First-principles data

Crystal, Case, Method, Remark, Result
an adlayer of Al(CH3) on Al-terminated NiAl(100), 1.0 nm² cell, rev-vdW-DF2, -, "work function at a coverage of 1.0 per nm² 4.42 eV; mean net charge per adsorbate from Bader analysis, coverage 1.0 per nm² 0.27 e; work function at a coverage of 2.0 per nm² 4.54 eV; mean net charge per adsorbate from Bader analysis, coverage 2.0 per nm² 0.23 e; work function at a coverage of 4.0 per nm² 4.55 eV; mean net charge per adsorbate from Bader analysis, coverage 4.0 per nm² 0.08 e"
"a 3-atom Nb cluster on Si(111), with one CH3 on each top Si atom", "lowest form found, unreacted with the surface", r2SCAN+rVV10, this method missed its lab check; rests on an intact structure that is metastable against reacting with the surface, "formation energy per atom relative to the bulk metal 3.99 eV; average binding energy per atom of the supported cluster, free-atom reference (positive = bound) 2.77 eV"
reaction Ti(N(CH3)2)2Cl2* + SiH3* → Ti(N(CH3)2)2Cl* + SiH3Cl* on Si/Ti-terminated C54-TiSi2(131) (axes a < b < c), -, r2SCAN+rVV10//rev-vdW-DF2, the same calculation in rev-vdW-DF2 missed its lab check, Ea relative to separately adsorbed reactants 1.54 eV
bare Mo(110), "ordered monolayer of the thiol C6HF5S (R-SH → RS* + ½ H2, R = pentafluorophenyl), 4.09 molecules per nm², 2 per cell", BEEF-vdW on rev-vdW-DF2 geometries, not checked against measurements, "average reaction energy per adsorbate (uncoated surface and gas as reference, negative = favourable) -2.41 eV; work function Φ of the uncoated substrate 4.80 eV"
hexagonal lanthanum(III) oxide, "Al replacing La neighboring Ge replacing La (AlLa–GeLa), charge -1, C1 but nearly Cs symmetry, local vibrational mode: the 2nd highest of 4, mainly a stretch of O-Al", r2SCAN, -, fraction of the mode's kinetic energy on one O atom 1.79 Å from the defect Al atom 0.51; fractional contribution of the defect's aluminum atom to the kinetic energy of the mode 0.23; fraction of the mode's kinetic energy on one O atom 1.83 Å from the defect Al atom 0.14; fraction of the mode's kinetic energy on one O atom 1.77 Å from the defect Al atom 0.07; angle between the c axis and the displacement of the defect Al atom 81 deg
gallium(III) phosphide, "Cr replacing Ga (CrGa), charge 0, spin 3/2, about C3v symmetry, nucleus: Cr with 4 P at 2.36 to 2.38 Å, part of the defect and with the most spin", HSE06, "transition-metal guests' couplings missed their lab check; the orbital term is left out, and may be large", smallest-magnitude principal value of the ⁵³Cr hyperfine tensor 4.46 MHz; middle ⁵³Cr hyperfine tensor eigenvalue (ordered by absolute value) 17.7 MHz; ⁵³Cr A-tensor principal component of largest magnitude 17.7 MHz; core-polarization correction to the Fermi-contact hyperfine coupling of chromium-53 58.9 MHz
"hydroxylated monoclinic HfO2(-111) surface (2.3 terminal OH/nm², 2.3 bridging OH/nm²)", "surface O atom (bonded to 2 Hf, and to C of the adsorbate; 0.7 Å below the adsorbate-free surface's top heavy atom) beside intact adsorbed Co(CO)3(NO), coverage 0.76 per nm²", HSE06 ΔSCF on r2SCAN+rVV10 geometries, "its lab check passed, but had no case like this; a bond of the surface opens", binding energy Eb of the oxygen 1s level with respect to the vacuum level of the surface without adsorbates (calibrated to one measured line) 536.80 eV; O 1s CLS relative to the substrate component 1.60 eV
amorphous Ga-Zn oxide (Ga:Zn = 2:1), "O atom (bonded to 2 Ga and 1 Zn; 2.49 Å from the defect) at interstitial H (charge -1; as H on metal; nearest metals Ga at 1.6 Å, Zn at 2.1 Å, Zn at 2.8 Å, Ga at 2.9 Å and Zn at 3.5 Å)", r2SCAN, such values missed their lab check; a learned potential made the glass; usually not the lowest form at this charge; includes a lasting rearrangement of the glass, ¹⁷O quadrupole coupling constant (C_Q) 5.19 MHz; EFG asymmetry parameter η 0.65
α-aluminium oxide, "Y replacing Al neighboring a missing O atom (YAl–VO), charge -1, spin 1/2, about C1 symmetry, nucleus: Al with 5 O at 1.87 to 2.05 Å, 3.03 Å from the atom with the most spin", r2SCAN on HSE06 geometries, the isotropic part lacks core polarization, a_iso(²⁷Al) -99.8 MHz; b(²⁷Al) = (A∥ − A_iso)/2 -4.04 MHz
reaction Sc(Cp)* → Sc(cyclo[CCHCHCHCH])* + H* on Al/Sc-terminated Al3Sc(111) precovered with 6.9 Sc per nm², 1.16 nm² cell, rev-vdW-DF2, this method missed its lab check on clean surfaces' barriers; the program warned about an electronic state, "ETS − EIS, with the adsorbed reactant as initial state 0.38 eV; reverse reaction barrier with respect to separately adsorbed products 1.24 eV"
t-phase Hf0.5Zr0.5O2 (space group P42/nmc) with 12.5 cation% Y and 6.25 cation% Mo, "stress-free, one quasi-random Hf13Zr13Y4Mo2O64 cell", r2SCAN+rVV10, "the tetragonal cell is distorted, and is tetragonal only on average", CN_eff(Y) 7.6; mean interatomic distance from Y to its bonded neighbors 2.304 angstrom; CN_eff(Hf) 6.6; mean interatomic distance from Hf to its bonded neighbors 2.137 angstrom; CN_eff(Zr) 6.9; mean interatomic distance from Zr to its bonded neighbors 2.160 angstrom
a C dangling bond (backed by three Si) near the interface of SiO2 on the polar faces of 4H-SiC, "0.8 Å into the 4H-SiC from interface 2, the C face, (000-1), of 4H-SiC against SiO2, total charge +1, reaction: C-H → bare C + H in a nearby bond", HSE06, one path at one site in one model; this method missed its lab check, energy of the transition state relative to the neutral passivated site alone and a hole at the valence edge of 4H-SiC 3.08 eV
a-InGaZnO (In:Ga:Zn = 1:1:2), "Zn atom (bonded to 4 O; 2.43 Å from the defect) at interstitial H (charge -1; as a hydroxyl; nearest metals Ga at 2.3 Å, Zn at 2.4 Å, In at 3.0 Å, Ga at 3.1 Å and In at 3.1 Å)", r2SCAN, "not checked against measurements; a learned potential made the glass; it may ionize in a larger cell; metals trap two of the electrons, and in HSE06 such forms are almost never as stable as charge +1; without the cell's charged background, about 0.2 eV higher per unit of positive charge; with the core hole its sign may differ", "initial-state contribution to the Zn 1s binding energy shift from the average over Zn atoms in the defect-free film -0.04 eV; Zn 1s BE shift (initial state only, same atom, defective minus pristine) -0.27 eV"
glassy InGaZnO4, "In atom (bonded to 4 O; to 5 O without the defect; 2.41 Å from the defect) at an O vacancy (charge +2; the missing O was bonded to 3 In; nearest metals In at 2.1 Å, In at 2.2 Å, In at 2.4 Å, Ga at 3.2 Å and In at 3.3 Å)", r2SCAN, "such values missed their lab check, which had only other elements; a learned potential made the glass", ¹¹⁵In NMR quadrupolar coupling parameter C_Q 95 MHz; EFG asymmetry parameter η 0.81
a-InGaZnO (In:Ga:Zn = 1:1:4), "Zn atom (bonded to 4 O; 3.60 Å from the defect) at an O vacancy holding two H (charge +2; as one H on metal and a hydroxyl; the missing O was bonded to 1 In, 1 Ga and 2 Zn; nearest metals Ga at 1.9 Å, Zn at 2.0 Å, In at 2.6 Å, Ga at 3.3 Å and Zn at 3.5 Å)", HSE06 on r2SCAN geometries, such values missed their lab check; a learned potential made the glass; the structure isn't a minimum in HSE06, ⁶⁷Zn quadrupolar coupling constant C_Q -30.0 MHz
SrHfO3 perovskite with combined La_Sr and K_Sr substitution (1 and 1 per 8 f.u.), "lowest arrangement found, stress-free, space group Pm, pseudocubic axes a ≤ b ≤ c, single domain at 0 K and fixed strain", r2SCAN+rVV10 with PBEsol's Born charges and ε∞, this method missed its lab check, minimum eigenvalue of the total (electronic + ionic) dielectric tensor 24.9; intermediate principal value of the static permittivity tensor 27.3; largest eigenvalue of the static dielectric tensor 29.8